| formula | symmetry | case | theory | formation enthalpy [eV/atom] |
|---|---|---|---|---|
| YTh2As3 | I4/mmm | - | r²SCAN | -1.67 |
| KPbVO4 | P-3m1 | no spin | r²SCAN+U | -2.10 |
| Mg2IrP | P63/mmc | - | GGA-PBE | -0.51 |
| InPbBi2 | P-6m2 | - | r²SCAN | 0.07 |